Simulation summary

crystal; case; method; remark; surface stress along the 5.09 Å cell edge (tensile positive) [N/m]; τ_⊥ (surface stress normal to the 5.09 Å cell edge, tension positive) [N/m]; absolute shear surface stress along the 5.09 Å lattice vector [N/m]
vacuum-separated HfO₂ (010) slab containing 6 cation layers and constructed from the monoclinic structure (space group P21/c); with 1 × (3 O → 2 N) substitution on each surface per 26 Å² cell; r2SCAN+rVV10; not checked against measurements; -0.93; 1.61; 0.99